Compound; Theory; W_sep [J m-2]; Shortest interfacial contact distance [Å]; Interface dipole barrier [eV]
tetragonal ThSiO4(100) on top of rhombohedral Sb2TeSe2(0001); r2SCAN+rVV10; 0.381; 3.06; 0.501